DFT results

compound	system	functional	remark	barrier to reach the tetragonal phase [meV per formula unit]
Ba-substituted polar orthorhombic ZrO2 with Ba on 6.25% of cation sites and 3.12% of the O sites vacant to compensate it	(001) film at -2% biaxial strain, one quasi-random Zr30Ba2O62 cell, uniform polarization reversal through the tetragonal structure	HSE06 on r2SCAN+rVV10 geometries	not checked against measurements; the tetragonal structure is distorted; the reversed state isn't stable	32.1
polar orthorhombic (Pca21) ZrO2 with Y on 12.5% of the cation sites and compensating vacancies on 3.12% of the O sites	(001) film at -2% biaxial strain, one quasi-random Zr28Y4O62 cell, uniform polarization reversal through the tetragonal structure	r2SCAN+rVV10	not checked against measurements; a more distorted form of the stress-free polar phase is lower; the reversed state isn't stable	1.6
Ca-substituted polar orthorhombic Hf0.5Zr0.5O2 with Ca on 6.25% of cation sites and 3.12% of the O sites vacant to compensate it	(001) film at +2% biaxial strain, one quasi-random Hf15Zr15Ca2O62 cell, uniform polarization reversal through the tetragonal structure	r2SCAN+rVV10	not checked against measurements; the tetragonal structure is distorted; the reversed state isn't stable	30.3
polar orthorhombic (Pca21) Hf0.5Zr0.5O2 with Ba on 6.25% of the cation sites and compensating vacancies on 3.12% of the O sites	(001) film at 0% biaxial strain, one quasi-random Hf15Zr15Ba2O62 cell, uniform polarization reversal through the tetragonal structure	r2SCAN+rVV10	not checked against measurements; the tetragonal structure is distorted; the reversed state isn't stable	41.9